Au3InO6 [C2/m] was studied in DFT-r2SCAN, where its ΔHf equals -0.4 eV per atom. Within DFT-r2SCAN, Ca2PtZn2As3 [P63/mmc] is found to have a density ρ of 6.19 g/cc, an energy relative to competing phases of 28 meV per atom, a cohesive energy per atom of 3.58 eV per atom and a DOS at EF of 0.23 per eV per atom. YBiO4 [P2/c] was studied in r2SCAN+rVV10, where its magnetic moment equals 0.0 μB per atom. Bi12Se19 [P21/m] was studied in r2SCAN+rVV10, where its ΔHf equals -0.4 eV per atom. Within RPBE, the (001) surface of LaThIrPt5Ga [Cm] is found to have an Ead of H using RPBE of -0.24 eV, a RPBE adsorption energy of CH3 of 1.15 eV and a ΔE_H* − ΔE_CH3* from RPBE of -1.39 eV. Within r2SCAN+rVV10, RbSnGeSiP3 [C2/m] is found to have an average volume per atom of 26 A^3/atom. Within r2SCAN+rVV10, LiSnAsTe [I212121] is found to have a G-modulus of 14 GPa and a modulus of elasticity of 37 GPa. Within r2SCAN+D4, Nb2Te [P4/nmm] is found to have an elongation of the Wulff shape of 1, a particle flatness (Wulff model) of 5.28, a relative area of the most exposed facet family in the Wulff construction of 73 %, a Wulff-averaged surface energy of 0.45 J m⁻², an energy of formation for a particle 5 nanometres in size of -0.228 eV per atom and a sphericity of the Wulff shape of 0.61.